Simulation summary

According to optB88-vdW on rev-vdW-DF2 geometries, an ordered monolayer of the carboxylic acid C11H5F17O2 (R-COOH → RCOO* + H*, R = 1H,1H,2H,2H-perfluorodecyl, H* on a surface anion) on bare tetragonal SrTiO3(001), TiO2-ended (1-molecule cell, 3.3 molecules/nm²) (remark: this kind of calculation missed its lab check; such changes were mostly too negative) has a surface-dipole contribution to the work function change on coating (vacuum-level step, no band bending) of 0.88 eV.

According to optB88-vdW on rev-vdW-DF2 geometries, an ordered monolayer of the phosphonic acid C12H27O3P (R-PO(OH)2 → RPO3H* + ½ H2, R = dodecyl) on unpassivated θ-TaN(0001), Ta-terminated (1-molecule cell, 4.48 molecules/nm²) (remark: this kind of calculation missed its lab check; such changes were mostly too negative; noisy by about 0.05 eV) has a work function shift ΔΦ on coating of -3.24 eV.